Simulation summary

The initial uptake of MoF6 with no inhibitor on bare Mo(110) versus methylated amorphous SiO2 (SiOCH model) with 2.8 Si-CH3 per nm² and 1.4 OH per nm² (precursor pressure of 10 Pa) was studied in transition-state theory on r2SCAN+rVV10 (no better than guessing on published processes) (remark: this method missed its lab check on sticking probabilities; first steps on ideal surfaces, not a film's selectivity; one patch of a glass that a learned potential made; the slab may have a lower form; this approach missed its lab check on selectivity; uptake on Mo(110) may be too high), where its log10 of the relative uptake rate on Mo(110) versus SiOCH at 250 °C equals 7.3, its log10 of the relative uptake rate on Mo(110) versus SiOCH at 400 °C equals 6.7 and its log10 of the relative uptake rate on Mo(110) versus SiOCH at 550 °C equals 6.2.